crystal; space group; theory; result
Al2MgB28; P1; DFT-r2SCAN; "modulus of rigidity 186 GPa; elastic modulus 423 GPa"
Al2BiSe5; P1; r2SCAN+rVV10; net magnetization 0.00 μB per atom